With PBE+D3(BJ), we obtain for a two-dimensional (2D) nanosheet of ScSbSe2Te (space group #160) (thickness of 3 layers) an average nearest-neighbor distance of 2.763 Å, a thickness excluding van der Waals radii of 25.99 Å and an average interlayer distance d of 9.601 Å. Calculations on a (010) slab of In3Al2P4Sb (space group #8) (4.1 Å thin film) with SCAN yield a valence band maximum below the vacuum level of 5.7 eV. In the lab, PbS (Fm-3m) shows a smallest direct gap of 0.41 eV (rocksalt, 300 K, direct). With HSE, we obtain for galena (PbS) (space group Fm-3m) a calculated lowest direct bandgap of 0.962 eV. With GGA-PBE, we obtain for a (001)-oriented film of ZnPt (about 7 Å thick, with aluminum in place of the outermost platinum) a calculated band-gap energy of 0.0 eV. When undoped AlF3 (R-3c) is measured, the band gap is 11.0 eV (approximate value). With LDA, we obtain for a neutral fluorine monovacancy in α-AlF3 (space group #167) (32-site supercell) a calculated widest gap in the density of states around EF of 5.109 eV and a calculated energy separation between the highest filled and lowest empty states of 0.881 eV. With RPBE, we obtain for Sn2AsI (space group #166) a DOS near EF (about ±0.2 eV) of 0.108 states/eV per atom. Calculations on Sc5InN6 (space group #12) with GGA-PBE yield an electron effective mass m* of 0.31 m_e. With PET-OMat-S (machine-learned potential), we obtain for Sn2GeSi3N8 (space group #6) a G_VRH of 70.57 GPa and a Young's modulus (Voigt–Reuss–Hill average) of 186.2 GPa. Calculations on TiTaW2 (space group Cmm2) with PET-OMAD-S (machine-learned potential) (remark: without LO-TO splitting) yield a highest-frequency Γ mode without LO–TO splitting of 215 cm-1. Calculations on a (11-20) slab of Cd2SeTe (space group #156) (6.8 Å thin film) with GGA-PBEsol yield a valence band maximum below the vacuum level of 5.7 eV. With GGA-PBE, we obtain for the (11-20) surface of YAuZn4 (space group P6/mmm) (4.4 Å film) an average nearest-neighbor distance of 2.706 Å, a separation of the film's two opposite outermost atomic planes of 2.606 Å and a closest atom–atom distance of 2.618 Å. Calculations on MgYLu (space group #5) with revPBE yield a DOS near EF (about ±0.4 eV) of 1.278 states/eV per atom.